reaction Mo(N(CH3)2)4* → Mo(CH3NCH2)(N(CH3)2)3* + H* on Mo(111) by harmonic transition-state theory on rev-vdW-DF2 (remark: this method missed its lab check on barriers) => log10 of the forward rate constant in s⁻¹ (200 °C) 11.3, log10 of the forward rate constant in s⁻¹ (300 °C) 11.5, log10 of the forward rate constant in s⁻¹ (400 °C) 11.7, log10 of the backward rate constant in s⁻¹ (300 °C, per site at unit coverages) 1.7, log10 of the reaction probability per collision from the gas (300 °C) 0.0
*CH2NH2 → *CHNH2 + *H over Ru(0001) by harmonic transition-state theory on rev-vdW-DF2 (remark: this method missed its lab check on barriers) => log10 of the forward rate constant in s⁻¹ (200 °C) 10.7, log10 of the forward rate constant in s⁻¹ (300 °C) 11.1, log10 of the forward rate constant in s⁻¹ (400 °C) 11.4, log10 of the backward rate constant in s⁻¹ (300 °C, per site at unit coverages) 8.1
*SiHF2 → *SiF2 + *H over Ir(111) by harmonic transition-state theory on optB88-vdW//rev-vdW-DF2 (remark: the same calculation in rev-vdW-DF2 missed its lab check on barriers; the saddle is mainly another motion than the bond's breaking) => log10 of the forward rate constant in s⁻¹ (200 °C) 11.5, log10 of the forward rate constant in s⁻¹ (300 °C) 11.6, log10 of the forward rate constant in s⁻¹ (400 °C) 11.7, log10 of the backward rate constant in s⁻¹ (300 °C, per site at unit coverages) 3.7
surface step CH3N(C)CH2CN(CH2)CH3* + O* → CH3N(C)CH2CN(CH)CH3* + OH* on the (111) face of nickel by harmonic transition-state theory on r²SCAN+rVV10//rev-vdW-DF2 (remark: the same calculation in rev-vdW-DF2 missed its lab check on barriers) => log10 of the forward rate constant in s⁻¹ (200 °C, per site at unit coverages) 3.3, log10 of the forward rate constant in s⁻¹ (300 °C, per site at unit coverages) 5.1, log10 of the forward rate constant in s⁻¹ (400 °C, per site at unit coverages) 6.4, log10 of the backward rate constant in s⁻¹ (300 °C, per site at unit coverages) 3.6
reaction cyclo[CH(Si)CHCHCHCH]* → (Cp)* + Si* on Si-terminated NiSi2(111) by harmonic transition-state theory on r²SCAN+rVV10//rev-vdW-DF2 (remark: the same calculation in rev-vdW-DF2 missed its lab check on barriers) => log10 of the forward rate constant in s⁻¹ (200 °C) 3.1, log10 of the forward rate constant in s⁻¹ (300 °C) 5.1, log10 of the forward rate constant in s⁻¹ (400 °C) 6.5, log10 of the backward rate constant in s⁻¹ (300 °C, per site at unit coverages) 3.0
scission of surface-bound CHC into surface-bound CH and a carbon adatom on the N/Ti termination of TiN(100) by harmonic transition-state theory on RPBE//rev-vdW-DF2 => log10 of the forward rate constant in s⁻¹ (200 °C) -14.9, log10 of the forward rate constant in s⁻¹ (300 °C) -10.3, log10 of the forward rate constant in s⁻¹ (400 °C) -7.1, log10 of the backward rate constant in s⁻¹ (300 °C, per site at unit coverages) 9.3
reaction CO* → C* + O* on Rh(111) precovered with 4.0 CHC per nm², 1.01 nm² surface supercell by harmonic transition-state theory on rev-vdW-DF2 (remark: this method missed its lab check on clean surfaces' barriers; the surface itself rearranges; the barrier may be too high, as the path starts above the reactants' lowest state; the layer rearranges into a higher form than its reference, and a lower one may exist) => log10 of the forward rate constant in s⁻¹ (200 °C) -25.4, log10 of the forward rate constant in s⁻¹ (300 °C) -18.8, log10 of the forward rate constant in s⁻¹ (400 °C) -14.2
formation of Mo(NH3)* and I* from Mo(NH3)I* on the Mo/N-terminated β-Mo2N(001) slab by harmonic transition-state theory on optB88-vdW//rev-vdW-DF2 (remark: the same calculation in rev-vdW-DF2 missed its lab check on barriers) => log10 of the forward rate constant in s⁻¹ (200 °C) 12.1, log10 of the forward rate constant in s⁻¹ (300 °C) 12.1, log10 of the forward rate constant in s⁻¹ (400 °C) 12.1, log10 of the backward rate constant in s⁻¹ (300 °C, per site at unit coverages) 9.9
elementary step TiF3* + * → TiF2* + F* on C54-TiSi2(111) with Si termination by harmonic transition-state theory on optB88-vdW//rev-vdW-DF2 (remark: the same calculation in rev-vdW-DF2 missed its lab check on barriers; the saddle has no imaginary mode on a rigid slab) => log10 of the forward rate constant in s⁻¹ (200 °C) 5.8, log10 of the forward rate constant in s⁻¹ (300 °C) 7.0, log10 of the forward rate constant in s⁻¹ (400 °C) 7.8, log10 of the backward rate constant in s⁻¹ (300 °C, per site at unit coverages) 10.0
fragmentation of a C6 chain adsorbed on Si-terminated Mo3Si(110) into surface-bound CCCCC and adsorbed atomic carbon, chain-C6: a chain of bare carbon atoms by harmonic transition-state theory on optB88-vdW//rev-vdW-DF2 (remark: the same calculation in rev-vdW-DF2 missed its lab check on barriers) => log10 of the forward rate constant in s⁻¹ (200 °C) 2.4, log10 of the forward rate constant in s⁻¹ (300 °C) 4.4, log10 of the forward rate constant in s⁻¹ (400 °C) 5.7, log10 of the backward rate constant in s⁻¹ (300 °C, per site at unit coverages) 8.1